Computed values

a-Si0.39Al0.26B0.18Ge0.17Ox was studied in r2SCAN+rVV10 (remark: a learned potential made the glass), where its mass density (ρ) equals 2.524 g/cm³, its modulus of elasticity equals 61.3 GPa, its mean number of nearest neighbours around a cation equals 3.90, its bond length (mean) equals 1.651 Å and its energy of formation ΔE_f equals -2.70 eV per atom. a-Si0.5K0.3B0.1P0.1Ox was studied in DFT-r2SCAN (remark: a learned potential made the glass), where its static dielectric constant ε_0 equals 5.55.